First-principles data

1. vacuum-separated HfO2 (111) slab containing 2 cation planes and constructed from the non-centrosymmetric orthorhombic structure (space group Pca2_1), polar axis c, in-plane lattice relaxed, with areas as cut, bare, faces named by its polarization as cut: r2SCAN+rVV10 (remark: not checked against measurements; the film left that phase as it relaxed, and what it became depends on the search) lower principal in-plane strain from the bulk's lattice (positive if tensile) -8.86 %, higher principal in-plane strain from the bulk's lattice (positive if tensile) -6.34 %, energy gained by relaxing the in-plane lattice 305.7 meV per cation